r2SCAN+rVV10 gives CdC6O4Cl2·3H2O (C2/c) an EFG tensor eigenvalue V$_{zz}$ for Cd of 8.84 ×10²¹ V/m², an asymmetry parameter of the electric field gradient at Cd of 0.13, an EFG tensor eigenvalue V$_{zz}$ for Cl of 35.8 ×10²¹ V/m², an asymmetry parameter of the electric field gradient at Cl of 0.15, a Cl quadrupolar coupling magnitude of 70.8 MHz and a highest Cl NQR frequency of 35.5 MHz.
r2SCAN meta-GGA predicts that LaSi (Cmcm) has an avg. Bader vol. (La) of 25.2 Å^3 and an avg. Bader vol. (Si) of 26.4 Å^3.
r2SCAN+U+rVV10 predicts that K$_{2}$CoBr$_{4}$ (P2$_{1}$/m) has a ΔE to next VB (same spin) of 0.00 eV.
r2SCAN meta-GGA predicts that BaPd$_{4}$P$_{2}$ (Cmmm) has a worst-axis ρ$_{0λ}$ of 22.6 ×10⁻¹⁶ Ω m².
r2SCAN meta-GGA predicts that HfFe$_{4}$Au (F-43m) has an average QTAIM charge of Hf of 1.62 e, an average QTAIM charge of Fe of -0.15 e and an average QTAIM charge of Au of -1.02 e.
r2SCAN meta-GGA gives Pd$_{6}$SbAs$_{2}$ (C2/m) a density of states at the Fermi level of 0.43 per eV per atom.
r2SCAN+rVV10 predicts that BiF$_{5}$ (C2/c) has an EFG tensor eigenvalue V$_{zz}$ for Bi of 66.5 ×10²¹ V/m², an asymmetry parameter of the electric field gradient at Bi of 0.03, a Bi quadrupolar coupling magnitude of 679 MHz and a highest Bi NQR frequency of 113 MHz.
r2SCAN meta-GGA predicts that NbMnB4 (P6/mmm) has a Fermi-level DOS projected onto Nb 4d orbitals (per eV per Nb atom) of 0.59, a Fermi-level DOS projected onto Mn 3d orbitals (per eV per Mn atom) of 0.62 and a Fermi-level DOS projected onto B 2p orbitals (per eV per B atom) of 0.094.